DFT results

| Formula | Symmetry | Theory | Enthalpy of formation [eV per atom] |
|---|---|---|---|
| SrAsH | R3m | PBEsol | -0.74 |
| AlGa2As2Sb | P3m1 | PBEsol | -0.22 |